DFT results

Compound	Space group	Functional	Remark	Magnetic moment [μB/atom]
tungsten gallium arsenide WGa26As27	F-43m, cubic	r2SCAN	the magnetic order is undecided	0.0
calcium bismuth oxide CaBi2O5	Pbca, orthorhombic	r2SCAN	-	0.0
intermetallic HfRuBi	F-43m, cubic	r2SCAN	-	0.0
scandium zirconium germanide Sc2Zr3Ge4	P41212, tetragonal	r2SCAN	-	0.0
SnGeO4	P-421m	HSE06	-	0.0
rock salt ThSe	-	r2SCAN	-	0.0
barium lanthanum ruthenium oxide Ba2LaRuO6	C2/m, monoclinic	r2SCAN	-	0.0
lutetium ruthenium boride LuRuB2	Pnma, orthorhombic	r2SCAN	-	0.0